DFT results

- trigonal cobalt aluminum silicide (Co2AlSi2) [P-3m1], (10-10) biaxial strain, ε = +1.5%: PET-OMat-S (machine-learned potential) (remark: without LO-TO splitting) highest zone-center phonon 394 cm⁻¹
- CoPtSi [F-43m]: LDA (remark: without LO-TO splitting) highest zone-center phonon 398 cm⁻¹
- TaB [Cmcm]: MACE-MPA-0 (machine-learned potential) (remark: without LO-TO splitting) highest zone-center phonon 570 cm⁻¹
- Cu2CdGeS2Te2 [Fmm2]: PBEsol (remark: without LO-TO splitting) highest zone-center phonon 306 cm⁻¹
- Hg8Se5Te3 [P3m1]: r2SCAN (remark: without LO-TO splitting) highest zone-center phonon 171 cm⁻¹
- tetragonal ordered Ba0.8Ca0.2S [I4/mmm]: PBEsol (remark: without LO-TO splitting) highest zone-center phonon 289 cm⁻¹
- orthorhombic ordered Hf0.25Zr0.75N [Pmmm]: PET-MAD-S 1.6 (machine-learned potential) (remark: without LO-TO splitting) highest zone-center phonon 501 cm⁻¹
- MgLaCuGa [F-43m]: PBEsol (remark: without LO-TO splitting) highest zone-center phonon 203 cm⁻¹
- tetragonal Li2Se4SiZn [I-4], at the lattice parameters of Li2CdSiSe4: HSE06 (remark: without LO-TO splitting) highest zone-center phonon 408 cm⁻¹
- RaCaSe2 [R-3m], on the lattice of RaPbSe2: PET-MAD-S 1.6 (machine-learned potential) (remark: without LO-TO splitting) highest zone-center phonon 202 cm⁻¹
- cubic PtAg3 intermetallic [Pm-3m], +1% uniaxial strain parallel to [111]: r2SCAN (remark: without LO-TO splitting) highest zone-center phonon 176 cm⁻¹
- trigonal Al5As3InP3 [P3m1]: SevenNet-l3i5 (machine-learned potential) (remark: without LO-TO splitting) highest zone-center phonon 416 cm⁻¹
- monoclinic Se4Sn2TaTe2 [C2/m], (001) biaxial strain, ε = -1%: rVV10 (remark: without LO-TO splitting) highest zone-center phonon 193 cm⁻¹
- cubic Cu3Ga intermetallic [Fm-3m]: LDA (remark: without LO-TO splitting) highest zone-center phonon 226 cm⁻¹
- La2Rh [R-3m]: HSE06 (remark: without LO-TO splitting) highest zone-center phonon 131 cm⁻¹
- rhombohedral AsTe2Tl [R3m]: LDA (remark: without LO-TO splitting) highest zone-center phonon 176 cm⁻¹
- MnPd [Cmmm]: r2SCAN (remark: not the ground state; without LO-TO splitting) highest zone-center phonon 234 cm⁻¹
- monoclinic GeHNa [P2_1/m], at the lattice parameters of NaSnH: AM05 (remark: without LO-TO splitting) highest zone-center phonon 1569 cm⁻¹
- rhombohedral HS2Ta [R3m]: rVV10 (remark: without LO-TO splitting) highest zone-center phonon 1398 cm⁻¹
- orthorhombic ordered NbAs0.125P0.875 [Cmm2]: HSE06 (remark: without LO-TO splitting) highest zone-center phonon 408 cm⁻¹
- rhombohedral lutetium bismuth oxide (LuBiO3) [R-3], at p = 6 GPa: r2SCAN (remark: without LO-TO splitting) highest zone-center phonon 592 cm⁻¹
- cubic FO4STl3 [P-43m]: vdW-DF3-opt2 (remark: without LO-TO splitting) highest zone-center phonon 992 cm⁻¹
- RuO4 [C2/c], at 3 GPa: r²SCAN+D3(BJ) (remark: without LO-TO splitting) highest zone-center phonon 997 cm⁻¹
- NaCl2 [I4/mmm]: HSE06 (remark: without LO-TO splitting) highest zone-center phonon 531 cm⁻¹
- hexagonal F [P6_3/m]: HSE06+D3 (remark: without LO-TO splitting) highest zone-center phonon 1099 cm⁻¹
- tetragonal Pd7Tl intermetallic [I4/mmm]: PBEsol (remark: without LO-TO splitting) highest zone-center phonon 212 cm⁻¹
- Ba2Zn2AsSbF2 [P4mm], -0.5% uniaxial strain along [100]: PBEsol (remark: without LO-TO splitting) highest zone-center phonon 254 cm⁻¹
- tetragonal Ru2CoAl3 intermetallic [P4/mmm]: HSE06 (remark: without LO-TO splitting) highest zone-center phonon 408 cm⁻¹
- orthorhombic NbW intermetallic [Cmme]: r2SCAN (remark: without LO-TO splitting) highest zone-center phonon 223 cm⁻¹
- cubic vanadium palladium nitride (V3PdN) [Pm-3m]: PBEsol (remark: without LO-TO splitting) highest zone-center phonon 733 cm⁻¹
- ZrIn3 [I4/mmm], +2.4% biaxial strain in the (001) plane: LDA (remark: without LO-TO splitting) highest zone-center phonon 169 cm⁻¹
- rhombohedral BrCl2K [R-3m], shear strain of +1.5% between the [1-100] and [0001] directions: r2SCAN (remark: without LO-TO splitting) highest zone-center phonon 272 cm⁻¹